Within r²SCAN+rVV10, glassy silicon magnesium oxynitride (Si₀.₉₂Mg₀.₀₈O₀.₆₇₈N₀.₈₂₈) (remark: a learned potential made the glass) is found to have a mass density ρm of 2.862 g/cm^3, a modulus of elasticity of 174 GPa, an average cation coordination of 4.08, a bond length averaged over all bonds of 1.742 angstrom and an energy of formation from the elements of -1.83 eV/atom. glassy hafnium zirconium aluminum silicon oxynitride (Hf₀.₃₁Zr₀.₃₁Al₀.₂₅Si₀.₁₃O₁.₁₈₄N₀.₄₆₁) was studied in r²SCAN+rVV10 (remark: a learned potential made the glass), where its mass density ρm equals 6.204 g/cm^3, its modulus of elasticity equals 157 GPa, its average cation coordination equals 5.47, its bond length averaged over all bonds equals 2.036 angstrom and its energy of formation from the elements equals -2.88 eV/atom. glassy Te₀.₄₈Si₀.₂₆As₀.₁₄Ge₀.₁₂ was studied in r2SCAN meta-GGA (remark: a learned potential made the glass), where its low-frequency dielectric constant equals 14.5. Within r²SCAN with HSE06's shift, glassy In₀.₇₅Al₀.₁₇W₀.₀₈O₁.₆₂ (remark: a learned potential made the glass) is found to have a theoretical optical band gap Eg from the Tauc plot of 3.02 eV and a n (λ = 633 nm) of 2.042. glassy S₀.₅₉Ge₀.₃Sb₀.₁₁ was studied in r²SCAN with HSE06's shift (remark: a learned potential made the glass; this method failed a lab check: Tauc gap, between like materials), where its theoretical optical band gap Eg from the Tauc plot equals 1.73 eV. glassy boron silicon oxynitride (B₀.₅Si₀.₅O₀.₇₈₆N₀.₆₄₃) was studied in r2SCAN meta-GGA (remark: a learned potential made the glass), where its low-frequency dielectric constant equals 4.86. Within r²SCAN with HSE06's shift, glassy Te₀.₃₉Ge₀.₃Sb₀.₁₉Sn₀.₁₂ (remark: a learned potential made the glass) is found to have a n (λ = 1550 nm) of 5.234. glassy As₀.₃₈Te₀.₃₄₁Se₀.₂₇₉ was studied in r²SCAN+D3 (remark: a learned potential made the glass), where its form. energy equals 0.0533 eV/atom. Within r2SCAN meta-GGA, glassy Se₀.₅₄Si₀.₂₅Ge₀.₂₁ (remark: a learned potential made the glass) is found to have a low-frequency dielectric constant of 10.0. Within r²SCAN+rVV10, glassy aluminum lanthanum oxynitride (Al₀.₈₉La₀.₁₁O₀.₇₀₄N₀.₅₃₁) (remark: a learned potential made the glass) is found to have a mass density ρm of 3.619 g/cm^3, a modulus of elasticity of 170 GPa, an average cation coordination of 4.47, a bond length averaged over all bonds of 1.964 angstrom and an energy of formation from the elements of -2.41 eV/atom. Within HSE06 hybrid DFT, amorphous Si16Sb15Se34.5Te34.5 (remark: a learned potential made the glass) is found to have a theoretical band gap excluding tail states of 1.82 eV. glassy magnesium silicon boron oxynitride (Mg₀.₄₅Si₀.₃₉B₀.₁₆O₀.₆₇₅N₀.₅₃) was studied in r²SCAN with HSE06's shift (remark: a learned potential made the glass), where its theoretical optical band gap Eg from the Tauc plot equals 4.91 eV and its n (λ = 633 nm) equals 1.771. glassy Te₀.₃₆Ge₀.₃₂Se₀.₃₂ was studied in r²SCAN with HSE06's shift (remark: a learned potential made the glass; this method failed a lab check: Tauc gap, between like materials), where its theoretical optical band gap Eg from the Tauc plot equals 0.880 eV. Within r²SCAN with HSE06's shift, glassy Se₀.₅₄As₀.₄₆ (remark: a learned potential made the glass) is found to have a n (λ = 1550 nm) of 2.915. Within r²SCAN with HSE06's shift, amorphous Zr53Ta40Lu7 oxide (remark: a learned potential made the glass) is found to have a theoretical optical band gap Eg from the Tauc plot of 4.80 eV and a n (λ = 633 nm) of 2.163. Within r²SCAN with HSE06's shift, glassy Te₀.₇₈Ge₀.₁₄Se₀.₀₈ (remark: a learned potential made the glass) is found to have a n (λ = 1550 nm) of 4.442.